GGA-PBE predicts that Li substituting for Zn (LiZn) in tetragonal Ag2Zn (I4/mmm) (1 in 9) has a unit-cell edge length a of 2.948 Å, a c of 11.54 Å, a mean dopant–neighbour distance over the 12 closest atoms of 2.826 Å and a relative change in mean atomic volume of -0.199 %.
GGA-PBEsol predicts that the (100) face of monoclinic CoNiGeSi (P21) (4.5 Å film) has a γ_surf of 1.21 J m-2.
r2SCAN+rVV10 predicts that an atomically thin sheet of monoclinic CrBr2 (C2/m) (1 layer) (remark: not the ground state) has a cleavage energy of 0.20 J m-2.
GGA-PBE predicts that tetragonal SrCaPbTiO6 (I-4) (remark: doubtful: it includes the strain energy of another functional's geometry) has an E_mix (ref. Sr2PbTiO6 and Ca2PbTiO6, both I4/m) of -0.932 meV atom⁻¹.
WC predicts that the (110) face of orthorhombic AgTaS3 (Cmcm) (9.7 Å film) has a computed min. direct gap of 0.271 eV.
GGA-PBEsol predicts that the (10-10) face of hexagonal AuScO2 (P63/mmc) (8.4 Å film) has a computed bandgap energy of 1.90 eV.
LAK predicts that an atomically thin sheet of GeCrTe3 has a conduction band minimum below the vacuum level of 4.39 eV.
GGA-PBE gives the (110) surface of zinc-blende SiGe (F-43m) (15.9 Å film, hydrogen-capped) a nucleus-to-nucleus film thickness excluding hydrogen atoms of 13.81 Å and a shortest distance between non-H atoms of 2.409 Å.